Computed values

ScFe3Mn3Sn6 [P6mm]
functional: SevenNet-0 (machine-learned potential)
compression modulus: 94 GPa

WZrTiS6, 2D sheet
functional: GGA-PBE
mean distance to the closest neighbouring atom: 2.450 angstrom
vertical distance between the top and bottom atoms: 2.986 angstrom
unit cell dimension a: 5.930 angstrom
average of the 6 shortest interatomic distances from the W site: 2.437 angstrom

CuAlCl4 [P2/m], +1.2% uniaxial strain along [100]
functional: PET-OMat-S+D3(BJ) (machine-learned potential)
strain energy per atom: 0.240 meV/atom
uniaxial stress (tension positive): 0.291 GPa

ZrTaTi2Ge2Si6 [C2]
functional: SCAN
average DOS within approximately ±0.4 eV of the Fermi level: 0.268 states/eV per atom

Mn2SiMoO7 [Cm]
functional: GGA-PBEsol
average of the 4 shortest interatomic distances from the Si site: 1.644 angstrom

InGaAlSb3 [P3m1]
functional: PET-OMat-S (machine-learned potential)
lowest ω_opt(Γ) (< 0 if imaginary): 32.57 cm-1

SnSbF [P-6m2], at 8 GPa
functional: PBE+D3(BJ)
calculated bandgap energy: 0.00 eV

Ga2AlSb3 [Imm2]
functional: HSE06@PBE
calculated bandgap energy: 1.13 eV

Pb6SSe2Te3 [C2/m], +2.4% biaxial strain in the (001) plane
functional: DFT-LDA
remark: doubtful: the gap is so narrow that the bands may be inverted
hole eff. mass (directional harmonic avg.): 0.101 m_e

MgGeO3 [Cm]
functional: r²SCAN
remark: doubtful
hole eff. mass (directional harmonic avg.): 4.136 m_e

MnFePdNi [Pmm2]
functional: GGA-PBEsol
net magnetization: 1.80 Bohr magnetons per atom

RhCo6Ni5 [P3m1]
functional: GGA-PBE
V/N: 11.3 A^3/atom

cubic LaInO3
functional: GGA-PBEsol
theoretical density: 7.144 g/cc
mean distance to the closest neighbouring atom: 2.233 angstrom
unit cell dimension a: 4.124 angstrom
minimum distance from In to any other atom: 2.062 angstrom

CsTlTiBr6 [P3m1]
functional: r²SCAN
remark: doubtful: it includes the strain energy of another functional's geometry
enthalpy of formation: -1.60 eV/atom

MgCdSnGeO6 [R3]
functional: SevenNet-l3i5 (machine-learned potential)
Voigt–Reuss–Hill shear modulus: 60.00 GPa
aggregate Young's modulus Y (VRH): 156.7 GPa
C11: 272.4 GPa
C12: 122.8 GPa
C13: 67.77 GPa
C33: 188.8 GPa

Sr3TiMoO7 [I4mm], +0.8% uniaxial strain along [100]
functional: PET-OMat-S (machine-learned potential)
strain energy per atom: 0.431 meV/atom
uniaxial stress (tension positive): 1.214 GPa

PbSnO2 [P4mm], +1.5% uniaxial strain along [110]
functional: DFT-LDA
strain energy per atom: 1.769 meV/atom
uniaxial stress (tension positive): 2.119 GPa

NbTi3Si4 [Pmmm]
functional: DFT-LDA
remark: doubtful: it includes the strain energy of another functional's geometry
enthalpy of formation: -0.55 eV/atom

Hg3S2Se [P-3m1]
functional: AM05
remark: doubtful
DOS at EF: 0.453 states/eV per atom

W4S3Se2Te3 [Pm], -1.5% biaxial strain in the (001) plane
functional: r²SCAN+rVV10
unit cell dimension a: 5.886 angstrom
b-axis lattice constant: 3.258 angstrom
c-axis lattice parameter: 14.18 angstrom
theoretical density: 8.387 g/cc
mean distance to the closest neighbouring atom: 2.531 angstrom
shortest Se–X distance (X in the first shell): 2.502 angstrom

LiCuHBr [R3m]
functional: GGA-PBE
remark: doubtful
hole eff. mass (directional harmonic avg.): 2.753 m_e

MgCdZn2Te4 [Cm], +1.5% biaxial strain in the (001) plane, other dimensions held
functional: HSE06@PBE
calculated bandgap energy: 1.88 eV

baddeleyite TiO2, +1% biaxial strain in the (100) plane
functional: rSCAN
remark: doubtful: it includes the strain energy of another functional's geometry
strain energy per atom: 0.831 meV/atom

CdHg2Te3 [C2], +3% uniaxial strain along [100], other dimensions held
functional: MACE-MPA-0 (machine-learned potential)
strain energy per atom: 3.714 meV/atom
uniaxial stress (tension positive): 1.147 GPa